At the r2SCAN+rVV10 level, orthorhombic BiOF (No. 62) shows an E_ST (hole) of 0.39 eV and an energy of the self-trapped hole level above the valence band maximum of 1.08 eV.
At the r²SCAN level, beta-Rb2C2O4 shows an E_ST (hole) of 1.31 eV and an energy of the self-trapped hole level above the valence band maximum of 3.27 eV.
According to r²SCAN, orthorhombic HgZn3S4 (No. 31) (remark: no self-trapped carrier was found) has an E_ST (hole) of 0.00 eV.
According to r²SCAN, hexagonal BeWO4 (No. 181) has an E_ST (hole) of 0.62 eV and an energy of the self-trapped hole level above the valence band maximum of 1.38 eV.
According to r²SCAN, triclinic K15NaZn8Ge8O31(O2) (No. 1) has an E_ST (hole) of 1.41 eV and an energy of the self-trapped hole level above the valence band maximum of 2.92 eV.
According to r²SCAN, PON (I212121) has an E_ST (hole) of 0.47 eV and an energy of the self-trapped hole level above the valence band maximum of 1.41 eV.
According to r²SCAN, monoclinic Na4CuCl5 (No. 12) has an E_ST (hole) of 0.94 eV and an energy of the self-trapped hole level above the valence band maximum of 2.46 eV.
At the r2SCAN+rVV10 level, CsPmTe2 (R-3m) (remark: no self-trapped carrier was found) shows an E_ST (hole) of 0.00 eV.
At the r²SCAN level, monoclinic ThGeO4 (No. 14) shows an E_ST (hole) of 0.76 eV and an energy of the self-trapped hole level above the valence band maximum of 2.45 eV.
According to r²SCAN, monoclinic Ga2Si2O7 (No. 15) has an E_ST (hole) of 0.97 eV and an energy of the self-trapped hole level above the valence band maximum of 2.40 eV.
According to r²SCAN, hexagonal ErCuO2 (No. 194) has an E_ST (hole) of 0.13 eV and an energy of the self-trapped hole level above the valence band maximum of 0.64 eV.
According to r²SCAN, triclinic AgInZrF8 (No. 2) has an E_ST (hole) of 1.25 eV and an energy of the self-trapped hole level above the valence band maximum of 2.60 eV.
At the r²SCAN level, trigonal Li2CuPO4 (No. 154) shows an E_ST (hole) of 1.11 eV and an energy of the self-trapped hole level above the valence band maximum of 2.34 eV.
According to r2SCAN+rVV10, tetragonal NaMg23ON7F24 (No. 99) has an E_ST (hole) of 1.28 eV and an energy of the self-trapped hole level above the valence band maximum of 2.65 eV.
According to r2SCAN+rVV10, BiAsO4 (I41/amd) has an E_ST (hole) of 0.14 eV and an energy of the self-trapped hole level above the valence band maximum of 1.04 eV.
At the r²SCAN level, triclinic Na15CuSi16O16N16 (No. 1) shows an E_ST (hole) of 1.95 eV and an energy of the self-trapped hole level above the valence band maximum of 3.18 eV.